| compound | symmetry | system | functional | result |
|---|---|---|---|---|
| Mg₃Au₂In | P4/mmm | - | PBEsol | formation energy -0.45 eV/atom |
| Ti2Ag | I4/mmm | +2% uniaxial strain along [100] | rSCAN | volume 17.2 Å³/atom |
| LiHgBr3 | C2/m | - | HSE06+D3(BJ) | mean electron effective mass 0.38 m_e |
| Sn5GeSiC3 | Cm | - | PET-MAD-S 1.6 (machine-learned potential) | volume 20.0 Å³/atom |
| In2Ga2P3Sb | R3m | - | PBEsol | bulk modulus 65 GPa |
| WNbC₂ | P31m | - | r2SCAN+SOC | density of states within about 0.4 eV of the Fermi level 0.307 states/eV per atom |
| Nb2Ru5Ir | Amm2 | - | PBEsol | formation energy -0.21 eV/atom |
| Zr₂N₂Te | P6₃/mmc | - | SevenNet-0 (machine-learned potential) | volume 16.9 Å³/atom |